CaCu2Ga3 (space group P6/mmm, hexagonal) by r²SCAN -> near-Fermi-level density of states (DOS, window half-width ≈ 0.4 eV) 0.240 states/eV per atom
Ta2CrFe (space group Fm-3m, cubic), Ni_Fe, 1/8 substitution by r²SCAN (remark: doubtful) -> near-Fermi-level density of states (DOS, window half-width ≈ 0.4 eV) 0.509 states/eV per atom, DOS spin polarization near EF 22.61 %, net spin magnetic moment per cell 2.201 Bohr magnetons, maximum site-projected spin moment 0.808 Bohr magnetons
Y3InS (space group Cmcm), P substituting for S, 1 in 6 by r²SCAN -> near-Fermi-level density of states (DOS, window half-width ≈ 0.4 eV) 0.691 states/eV per atom
WPdNi4 (space group F-43m, cubic), Vac_W (q = 0), 24-atom simulation cell by PBEsol -> near-Fermi-level density of states (DOS, window half-width ≈ 0.4 eV) 1.080 states/eV per atom
NiSi2 (space group Fm-3m), Re substituting for Si, 1 in 32 by AM05 -> near-Fermi-level density of states (DOS, window half-width ≈ 0.4 eV) 0.338 states/eV per atom
La2AgCu3As4 (space group C222, orthorhombic), Ge_As (site 2 of 3), 1/12 substitution by HSE06 -> near-Fermi-level density of states (DOS, window half-width ≈ 0.4 eV) 0.137 states/eV per atom
Ca2AlO4 (space group I4/mmm, tetragonal), Zn_Al, 1/5 substitution by GAM -> near-Fermi-level density of states (DOS, window half-width ≈ 0.4 eV) 0.603 states/eV per atom
Ti2Ir2Co2ZnGa (space group P-4m2, tetragonal), Mo_Ti (site 2 of 2), 1/8 substitution by r2SCAN+rVV10 -> near-Fermi-level density of states (DOS, window half-width ≈ 0.4 eV) 0.361 states/eV per atom, DOS spin polarization near EF 61.70 %, net spin magnetic moment per cell 6.397 Bohr magnetons, maximum site-projected spin moment 1.286 Bohr magnetons